First-principles data

RhZrMg (space group P4/nmm) was studied in r2SCAN, where its mean density of states in a window of roughly ±0.4 eV centred on E$_{F}$ equals 0.574 states/eV per atom.
Within mBEEF, the point defect $\mathrm{Hg_{Al}}$ (site 1 of 2) in D022 titanium trialuminide (1 in 27) is found to have a mean density of states in a window of roughly ±0.4 eV centred on E$_{F}$ of 0.475 states/eV per atom.
The point defect $\mathrm{Zn_{W}}$[0] in Al$_{2}$ZnW (space group I$\bar{4}$m2) (36-atom cell) was studied in r²SCAN+SOC, where its mean density of states in a window of roughly ±0.4 eV centred on E$_{F}$ equals 0.192 states/eV per atom.
Within vdW-DF-cx, AlWNb$_{2}$C$_{2}$ (space group P6$_{3}$mc) is found to have a mean density of states in a window of roughly ±0.4 eV centred on E$_{F}$ of 0.398 states/eV per atom.
A neutral Zr vacancy (site 1 of 2) in ScZr4Se8 (space group R-3m) (26-atom cell) was studied in optB88-vdW, where its mean density of states in a window of roughly ±0.4 eV centred on E$_{F}$ equals 0.234 states/eV per atom.
Within r²SCAN-L, the point defect $\mathrm{Pt_{Cu}}$ (site 3 of 4) in ordered Mg$_{0.75}$Zn$_{0.25}$Cu$_{2}$ (space group Cm) (1 in 24) is found to have a mean density of states in a window of roughly ±0.4 eV centred on E$_{F}$ of 0.366 states/eV per atom.
Within HISS, the point defect $\mathrm{V_{Sc}}$[0] in InIr$_{2}$Sc (space group P4/mmm) (32-atom cell) is found to have a mean density of states in a window of roughly ±0.4 eV centred on E$_{F}$ of 0.281 states/eV per atom.
Sn$_{2}$Cu$_{3}$Pd$_{4}$ (space group C2/m) was studied in r2SCAN, where its mean density of states in a window of roughly ±0.4 eV centred on E$_{F}$ equals 0.300 states/eV per atom.
Within HSE06, the point defect $\mathrm{As_{Bi}}$[0] in Bi$_{2}$Ti$_{6}$As (space group P31m) (27-atom cell) is found to have a mean density of states in a window of roughly ±0.4 eV centred on E$_{F}$ of 0.570 states/eV per atom.
The point defect $\mathrm{C_{i}}$[0] in Pd$_{9}$Nb$_{2}$Sb (space group P4/mmm) (24-atom cell) was studied in PBEsol, where its mean density of states in a window of roughly ±0.4 eV centred on E$_{F}$ equals 0.654 states/eV per atom.
Within BEEF-vdW, Li substituting for Cu (site 2 of 3) in Ca2MgCu4Ga3 (space group C222) (1 in 12) is found to have a mean density of states in a window of roughly ±0.4 eV centred on E$_{F}$ of 0.495 states/eV per atom.
Ag4Si (space group Cc) was studied in HSE06, where its mean density of states in a window of roughly ±0.4 eV centred on E$_{F}$ equals 0.124 states/eV per atom.